Calculated properties

| Formula | Space group | Method | Result |
|---|---|---|---|
| GaAlBi | P-1 | r2SCAN | ⟨q_Bader⟩(Ga) -0.64 e; ⟨q_Bader⟩(Al) 0.84 e; ⟨q_Bader⟩(Bi) -0.20 e |
| trigonal IrCu6Zn10 | No. 162 | r2SCAN | ⟨q_Bader⟩(Ir) -0.89 e; ⟨q_Bader⟩(Cu) -0.17 e; ⟨q_Bader⟩(Zn) 0.19 e |
| monoclinic CsRbNiI4 | No. 11 | r²SCAN+U+rVV10 | ⟨q_Bader⟩(Cs) 0.84 e; ⟨q_Bader⟩(Rb) 0.83 e; ⟨q_Bader⟩(Ni) 0.74 e; ⟨q_Bader⟩(I) -0.60 e |
| tetragonal Cs2TlCd2Cl7 | No. 139 | r²SCAN+rVV10 | ⟨q_Bader⟩(Cs) 0.87 e; ⟨q_Bader⟩(Tl) 0.82 e; ⟨q_Bader⟩(Cd) 1.23 e; ⟨q_Bader⟩(Cl) -0.72 e |
| hexagonal ZrMn6GaSn5 | No. 187 | r2SCAN | ⟨q_Bader⟩(Zr) 1.39 e; ⟨q_Bader⟩(Mn) 0.25 e; ⟨q_Bader⟩(Ga) -0.60 e; ⟨q_Bader⟩(Sn) -0.45 e |
| MgCd7Te8 | F-43m | r²SCAN+rVV10 | ⟨q_Bader⟩(Mg) 1.60 e; ⟨q_Bader⟩(Cd) 0.61 e; ⟨q_Bader⟩(Te) -0.73 e |
| K2PtS2 | Immm | r2SCAN | ⟨q_Bader⟩(K) 0.80 e; ⟨q_Bader⟩(Pt) 0.06 e; ⟨q_Bader⟩(S) -0.83 e |
| rhombohedral PuZnPN | No. 166 | r2SCAN | ⟨q_Bader⟩(Pu) 1.93 e; ⟨q_Bader⟩(Zn) 0.64 e; ⟨q_Bader⟩(P) -1.11 e; ⟨q_Bader⟩(N) -1.46 e |
| Sc3Ir5B2 | P4/mbm | r2SCAN | ⟨q_Bader⟩(Sc) 1.66 e; ⟨q_Bader⟩(Ir) -1.04 e; ⟨q_Bader⟩(B) 0.11 e |
| Zr13Zn2 | P-1 | r2SCAN | ⟨q_Bader⟩(Zr) 0.20 e; ⟨q_Bader⟩(Zn) -1.32 e |
| tetragonal CsBrF | No. 139 | r²SCAN+rVV10 | ⟨q_Bader⟩(Cs) 0.89 e; ⟨q_Bader⟩(Br) -0.08 e; ⟨q_Bader⟩(F) -0.81 e |
| LaPdGa3Ge | I4mm | r2SCAN | ⟨q_Bader⟩(La) 1.47 e; ⟨q_Bader⟩(Pd) -1.00 e; ⟨q_Bader⟩(Ga) 0.10 e; ⟨q_Bader⟩(Ge) -0.77 e |
| orthorhombic LaScNi2 | No. 38 | r2SCAN | ⟨q_Bader⟩(La) 1.09 e; ⟨q_Bader⟩(Sc) 1.45 e; ⟨q_Bader⟩(Ni) -1.27 e |
| SrZn3(CO3)4 | R32 | r2SCAN | ⟨q_Bader⟩(Sr) 1.68 e; ⟨q_Bader⟩(Zn) 1.47 e; ⟨q_Bader⟩(C) 2.38 e; ⟨q_Bader⟩(O) -1.30 e |
| Rb2Ni(SO4)2·6H2O Tutton salt | - | r²SCAN+U | ⟨q_Bader⟩(Rb) 0.91 e; ⟨q_Bader⟩(Ni) 1.41 e; ⟨q_Bader⟩(H) 0.64 e; ⟨q_Bader⟩(S) 4.06 e; ⟨q_Bader⟩(O) -1.36 e |
| cubic U3Rh3Sb4 | No. 220 | r2SCAN | ⟨q_Bader⟩(U) 1.55 e; ⟨q_Bader⟩(Rh) -1.05 e; ⟨q_Bader⟩(Sb) -0.38 e |
| YSi | Cmcm | r2SCAN | ⟨q_Bader⟩(Y) 1.49 e; ⟨q_Bader⟩(Si) -1.49 e |
| hexagonal LaCo3SiB | No. 191 | r2SCAN | ⟨q_Bader⟩(La) 1.36 e; ⟨q_Bader⟩(Co) -0.28 e; ⟨q_Bader⟩(Si) -0.03 e; ⟨q_Bader⟩(B) -0.48 e |
| cubic Laves phase NpOs2 | - | r2SCAN | ⟨q_Bader⟩(Np) 1.36 e; ⟨q_Bader⟩(Os) -0.68 e |
| trigonal Rb3NaZn2F9 | No. 164 | r2SCAN | ⟨q_Bader⟩(Rb) 0.90 e; ⟨q_Bader⟩(Na) 0.90 e; ⟨q_Bader⟩(Zn) 1.62 e; ⟨q_Bader⟩(F) -0.76 e |
| Ca4Sn5Ge2 | P2/m | r2SCAN | ⟨q_Bader⟩(Ca) 1.37 e; ⟨q_Bader⟩(Sn) -0.68 e; ⟨q_Bader⟩(Ge) -1.03 e |
| tetragonal V3Mn2Rh | No. 123 | r2SCAN | ⟨q_Bader⟩(V) 0.76 e; ⟨q_Bader⟩(Mn) -0.53 e; ⟨q_Bader⟩(Rh) -1.22 e |
| tetragonal BaSr15Ca4 | No. 123 | r2SCAN | ⟨q_Bader⟩(Ba) 0.43 e; ⟨q_Bader⟩(Sr) 0.32 e; ⟨q_Bader⟩(Ca) -1.30 e |
| CsPt(SO4)2 | P-1 | r2SCAN | ⟨q_Bader⟩(Cs) 0.94 e; ⟨q_Bader⟩(Pt) 1.32 e; ⟨q_Bader⟩(S) 4.00 e; ⟨q_Bader⟩(O) -1.28 e |